First-principles data

Crystal & System & Theory & Remark & A_iso(¹¹⁵In) [MHz] & Principal ¹¹⁵In hyperfine coupling constant of least magnitude [MHz] & Principal value of A(¹¹⁵In) with the second-largest magnitude [MHz] & Strongest principal hyperfine coupling to the indium-115 nucleus [MHz] \\
\hline
amorphous InGaZnO4 (cooled at 270 K/ps) & In atom (neighbours O at 2.09, 2.11, 2.13, 2.15 and 2.25 Å; nearest metal Ga at 2.97 Å; 2.03 Å from the defect) at an O vacancy (charge +1; the missing O was bonded to 2 In and 1 Ga; nearest metals Ga at 1.8 Å, In at 2.0 Å, In at 2.5 Å, Ga at 3.5 Å and In at 3.5 Å) & HSE06 on r2SCAN geometries & not checked against measurements; a learned potential made the glass; this method's Ga and In couplings were 30 to 70% too small in two measured radicals; the isotropic part lacks core polarization; this form is never the stable one in HSE06 & 420 & 394 & 396 & 470 \\